Computed values

| formula | symmetry | case | functional | remark | result |
|---|---|---|---|---|---|
| amorphous InGaZnO4 quenched at 270 K/ps | - | O atom (bonded to 2 In and 2 Zn; 3.50 Å from the defect) at an O vacancy with one H 4.6 Å away (charge +1; as H on metal; the missing O was bonded to 1 In and 3 Zn; the metals nearest to the vacant site are Zn at 1.9 Å, Zn at 2.3 Å, In at 2.6 Å, Zn at 2.9 Å and Ga at 3.2 Å) | r2SCAN meta-GGA | such values missed their lab check; a learned potential made the glass; includes a lasting rearrangement of the glass | ¹⁷O QCC (C_Q) 4.85 MHz; electric field gradient asymmetry parameter 0.72 |
| OH-terminated amorphous SiO2 (4.1 OH nm⁻²) | - | band of the O-H stretch of OH bonded to Hf (one mode per cell) at the reacting site after the step (O)2HfCl2* + H2O → (O)2HfCl(OH)* + HCl (earlier: HfCl4 binds at O-H and loses Cl as HCl, then the grafted group loses Cl as HCl to another O-H), 1.5 nm² surface cell | HSE06-D3(BJ) | such values missed their lab check in r2SCAN+rVV10; one small patch, and a learned potential made the glass; the product may have lower forms | harmonic wavenumber 3936 cm-1 |
| single Co adatom on the Ru(0001) surface alloy with 25 at.% Pb in the outermost layer | - | - | transition-state theory on PBEsol | not checked against measurements; a lower site may have been missed; the adatom is metastable, as it's lower once it enters or rearranges the surface; a lower route may have been missed; the added element's arrangement is assumed | k_hop per path along the easiest direction (T = 25 °C) 4.5e-05 s⁻¹; k_hop per path along the easiest direction (T = 100 °C) 0.13 s⁻¹; k_hop per path along the easiest direction (T = 250 °C) 1100 s⁻¹; k_hop per path along the easiest direction (T = 400 °C) 180000 s⁻¹ |
| clean NiO(100) | - | reaction Ni* + 2 HCl(g) + NH3(g) → Ni vacancy holding 2 H + NiCl2(NH3)(g) at a top Ni atom (originally bonded to 5 O), 1.38 nm² supercell | ωB97M-V//r²SCAN+rVV10 | not checked against measurements | energy change of the overall reaction per etched atom -0.45 eV |
| PH3 on clean 4H-SiC(11-20) | - | coverage 0.93 per nm², reacted: split into PH2 (on C) and H (on Si), 1 P-H bond opened | ωB97M-V//r²SCAN+rVV10 | the same calculation in r2SCAN+rVV10 missed its lab check; other products may be lower | E_ads for reactive adsorption from the gas phase (negative if exothermic) -2.60 eV |
| additional He atom in a-WN | - | in one cell, at the highest saddle of the easiest endless path, with nearby atoms W 1.90, W 2.03, N 2.11, N 2.17 Å away, without zero-point energy | PBEsol on rescaled r²SCAN geometries | not checked against measurements; for H in metallic glasses such barriers are mostly above the measured ones; a learned potential made the glass | activation energy for helium permeation per atom, relative to the gas 4.44 eV; diffusion activation energy ED 3.65 eV |
| IrCl(CO)3 adsorbed on Cl-precovered Ir(111) with 6.8 Cl atoms per nm² | - | supercell area of 1.03 nm² | rev-vdW-DF2 | this method missed its lab check on clean surfaces; it may split as it lands | adsorption energy penalty vs. the clean surface (positive = weaker binding) 1.61 eV |
| β-silicon nitride | P63/m, no. 176 | Al–Al defect pair (AlSi–AlSi), charge -1, spin 1/2, about Cs symmetry, nucleus: Si with 4 N at 1.72 to 1.73 Å, 1.73 Å from the atom with the most spin | HSE06 hybrid DFT | - | Voronoi atomic spin population ρ 0.006 electrons; l = 0 projected spin population in the atom's PAW sphere -0.003 electrons; net p-electron spin within the atom's projector augmented-wave sphere -0.007 electrons; integrated d spin density inside the atomic PAW sphere 0.008 electrons |
| monoclinic HfO2 | P21/c | Re on Hf's site, charge +2, spin 1/2, about C1 symmetry, nucleus: Hf with 7 O at 2.03 to 2.24 Å, 3.43 Å from the atom with the most spin | r²SCAN on HSE06 geometries | - | Voronoi atomic spin population ρ 0.006 electrons |
| CaF2(111) | - | reaction CaBr* + F* + HBr(g) → CaBr2* + HF(g) at a top Ca atom (originally bonded to 7 F), 1.52 nm² cell | ωB97M-V//r²SCAN+rVV10 | not checked against measurements; a state may be metastable | ligand uptake energy (negative = exothermic) -0.15 eV |
| initially bare diamond(100), with symmetric dimers (2×1), after adsorbing 1.0 HCl per nm² | - | reaction HCl(g) → HCl(surface, split or whole), 1.01 nm² cell | r²SCAN+rVV10 | this method missed its lab check on metals; r2SCAN+rVV10's magnetism here may be an artefact | coverage-averaged reaction energy, 0 → this coverage -3.42 eV |
| diamond-cubic germanium | - | divacancy (VGe–VGe), total magnetic moment 1 μB for q = -1 and 2 μB for q = -2 | DD-r²SCAN | the spin is unsure; a lower electronic state was found; less sure for a partly filled level; depends on the cell's size; such values missed their lab check | vertical emission energy for radiative capture of an electron by the defect in charge state -1 0.42 eV; vertical photoionization energy for electron emission from charge state -2 0.45 eV; photon energy of vertical emission on hole capture at charge -2, if radiative 0.25 eV; vertical excitation energy from the VBM to the defect level, initial charge state -1 0.29 eV |
| amorphous Ga2O3 | - | one triplet O2 molecule | r²SCAN on r²SCAN+rVV10 geometries | not checked against measurements; a learned potential made the glass; the search can miss sites where the gas takes an electron or reacts; in some cells the gas only turns or shifts at the saddle, or the gas is partly an ion, which semilocal DFT favours, or some of the gas's spin passes to the glass, or the barrier is only a lower bound for its path, or a lower path may be missing | median Ea for permeation (highest transition state on the easiest route through the glass vs. the free gas, n = 5 cells) 3.41 eV; median diffusion barrier over 5 cells (highest point on the lowest-barrier path through the glass, relative to the lowest-energy site) 2.52 eV |
| acid dissociation [Ge(C6H4O2)2(H2O)2] ⇌ [Ge(C6H4O2)2(OH)(H2O)]⁻ + H⁺ in water | - | ligand, in any protonation state: catecholate | r²SCAN-D4/SMD//B3LYP-D4 with 12 explicit outer waters | the same calculation in ωB97M-V/SMD missed its lab check; the method's mean absolute error on like measurements is 2.6 log units | acid dissociation exponent at 25 °C 0.3 |
| anatase TiO2 | I41/amd | Sn on Ti's site, net spin 1 μB at charge +1 and 0 μB at charge 0 | HSE06 hybrid DFT | such values missed their lab check | effective harmonic phonon energy of the q = +1 potential energy curve in the +1/0 configuration coordinate diagram 38 meV; lattice relaxation energy in charge state 0, starting from the relaxed structure of charge state +1 1.33 eV; S (q = 0, from the q = +1 geometry) 28; effective harmonic phonon energy of the q = 0 potential energy curve in the +1/0 configuration coordinate diagram 42 meV; PL band width W(0 K) for electron capture by the +1 state 0.61 eV |
| titanium diboride | P6/mmm, no. 191 | chlorine trapped by the titanium vacancy, Cl adjacent to 6 B and 2 Ti, including the cost of creating the Ti vacancy, relative to gas-phase Cl2 and pure titanium | PBEsol on rescaled r²SCAN geometries | not checked against measurements | solution energy without ZPE correction 10.04 eV; ΔE_sol (with r2SCAN ZPE correction) 10.08 eV |
| cubic Y2O3 | Ia-3 | Zr on Y's site next to Zr on Y's site, in its lowest form at each charge | HSE06 hybrid DFT | the supercell may bias an open shell's anisotropy; not checked against measurements | minimum eigenvalue of the elastic dipole tensor P(q = -1), electron chemical potential at the VBM (positive for a defect that expands the host) -8.1 eV; intermediate principal value of the force dipole tensor (elastic dipole, positive for dilation of the crystal) in the -1 charge state, EF at the valence band top -4.8 eV; highest elastic dipole principal value for the defect with charge -1, Fermi level at the top of the valence band (expansion positive) -1.6 eV |
| Al(CH3)2Cl adsorbed on Al-terminated θ-CuAl2(001) precovered with 1.1 iPr-amd per nm² | - | 1.83 nm² cell, iPr-amd: N,N'-diisopropylacetamidinate | optB88-vdW//rev-vdW-DF2 | the same calculation in rev-vdW-DF2 missed its lab check on clean surfaces; the clean surface's cell may differ in width | adsorption energy penalty vs. the clean surface (positive = weaker binding) -0.10 eV |
| amorphous In-Ga-Zn oxide (In:Ga:Zn = 2:1:2) | - | H atom (of a hydroxyl; nearest O at 0.973 and 2.12 Å; its O has Zn at 2.03 Å (which has 4 O), In at 2.08 Å (5 O)) at an O vacancy holding two H (charge +2; as one H on metal and a hydroxyl; the missing O was bonded to 2 In and 1 Zn; nearest metals In at 1.8 Å, Zn at 2.5 Å, Zn at 2.7 Å, In at 2.8 Å and Zn at 3.2 Å) | HSE06 on r²SCAN geometries | such values missed their lab check, which had only other elements; a learned potential made the glass; the structure isn't a minimum in HSE06; includes a lasting rearrangement of the glass | ²H C_Q 0.272 MHz; electric field gradient asymmetry parameter 0.08 |
| the aqueous cleavage of the Si-O bond of SiF3-OSi(OH)3 (a cluster model of SiO2) by water | - | no further explicit waters, etchant at 1 mol/L, associative path | PBE0-D3(BJ)/SMD//B3LYP-D4 | this method missed its lab check | Gibbs free energy of the product complex relative to the separated reactants at 25 °C 19.8 kJ/mol |
| ordered Mg0.5Zn0.5Se | P-4m2, no. 115 | Cr in an interstitial position (Cr(i)), atomically ordered alloy | r²SCAN+rVV10 with HSE06 band edges | a lower state may be missing; such peaks were too low in GaN | emission peak energy for radiative electron capture in charge state +2 1.47 eV |
| the reaction Cu(C2H5)* → Cu* + C2H5* on Al/Cu-terminated η2-CuAl(001) (axes b < c < a) | - | - | rev-vdW-DF2 | this method puts whole depositions too far uphill | reaction energy with each species adsorbed separately 0.04 eV |
| the aqueous conversion of [Zr(C6H4NO2)(OH)(H2O)5]²⁺ (dodecahedral, singlet, ligand bound by 1 carboxyl O and 1 ring N) to [Zr(C6H4NO2)(OH)(H2O)4]²⁺ (pentagonal bipyramidal, singlet, ligand bound by 1 carboxyl O and 1 ring N) | - | balanced by liquid water; ligand, in any protonation state: picolinate | LC-ωPBE-D3(BJ)/SMD//B3LYP-D4 with no outer waters | not checked against measurements | standard Gibbs free energy change at 25 °C -15.6 kJ/mol |
| an O vacancy in amorphous In-Si oxide (In:Si = 14:1) | - | mean over 19 sites with 4 In around the O site, Fermi level at the conduction band minimum, against ½O2 | HSE06 hybrid DFT | a learned potential made the glass; not checked against measurements | E_f (q = +2) 1.85 eV |
| R3m-structured InGaZnO4 with 4.9×10²⁰ Ti atoms per cubic centimeter in place of 4% of its In atoms | - | layered Ga/Zn ordering, periodically repeated neutral impurities, r2SCAN lattice of the pure host crystal, spin-orbit coupling not included | LAK on r²SCAN geometries | not checked against measurements | impurity potential seen by electrons 0.80 eV from EC at a crystal momentum transfer of 0.50 Å⁻¹ (rms matrix element × V_cell) 17 eV Å³ |
| CHCHCCHCHCHCC* + O* -> CHCHCCCHCHCC* + OH* on Rh (100) | - | - | rev-vdW-DF2 | this method missed its lab check | activation energy relative to the separately adsorbed reactants 1.38 eV |
| rhombohedral perovskite LAO | - | substitutional Mg impurity at the Al site (MgAl), total magnetic moment 1 μB for q = 0 and 0 μB for q = -1 | DD-r²SCAN | such values missed their lab check | vertical emission energy for radiative capture of an electron by the defect in charge state 0 4.15 eV; vertical excitation energy from the VBM to the defect level, initial charge state 0 2.10 eV |
| amorphous In-Ga-Zn oxide (In:Ga:Zn = 1:4:1) | - | O atom (neighbours Ga at 1.86 Å (which has 4 O), Ga at 1.87 Å (4 O), In at 2.18 Å (5 O)), defect-free, quenched sample 3, 1 eV broadening, energy scale calibrated to ZnO's measured peak | LAK with a full core hole on r²SCAN geometries | such values missed their lab check; a learned potential made the glass | O K-edge onset energy (σ = 0.25 Mb) 532.80 eV; O K-edge absorption centroid position in the 528–548 eV window 538.69 eV; location of the 1st of 3 maxima in the O K-edge absorption cross-section 534.4 eV; O K-edge XAS peak position (peak 2 of 3) 536.1 eV; O K-edge absorption peak energy (3rd of 3 peaks) 546.0 eV |
| gas-phase Ir(1,5-cod)Cp + N2H4 ⟶ Ir(NH2NH)(1,5-cod) + CpH | - | cod: 1,5-cyclooctadiene | ωB97M-V//ωB97X-D3(BJ) | this method missed its lab check on transition metals' reaction enthalpies | ΔH_rxn at 298 K 149.6 kJ/mol; ΔG of reaction at 100 °C and 1 bar 145.1 kJ/mol; ΔG of reaction at 200 °C and 1 bar 143.6 kJ/mol; ΔG of reaction at 300 °C and 1 bar 142.1 kJ/mol; ΔG of reaction at 400 °C and 1 bar 140.5 kJ/mol |
| clean AlN(10-10) surface | - | ordered monolayer of the thiol C7H8S (R-SH → RS* + H*, R = benzyl, H* on a surface anion) | BEEF-vdW on rev-vdW-DF2 geometries | not checked against measurements; a small difference, which magnifies errors | reaction energy per additional molecule as coverage goes from 2.59 to 3.24 nm⁻² (negative if favourable) -3.4 eV; reaction energy per additional molecule as coverage goes from 3.24 to 4.32 nm⁻² (negative if favourable) -2.6 eV |
| Zn-doped AlP (F-43m, 3.8×10²⁰ cm⁻³, 1.56% of Al sites substituted) | - | ordered doping, neutral -43m-symmetry centers, lattice parameters constrained to those of the undoped r2SCAN crystal | r2SCAN meta-GGA | not checked against measurements | average Zn nearest-neighbor distance 2.374 Å; shift of Zn away from its nominal lattice site 0.00 Å; ⟨dNN⟩ of the replaced atom in the pure host 2.372 Å |
| pentatitanium trisilicide | P63/mcm, no. 193 | S hopping between interstitial positions, highest saddle point on the [001] migration path, S adjacent to 3 Ti | r2SCAN meta-GGA | - | Bader charge on S -1.33 e; V_Bader(S) 20.0 Å³ |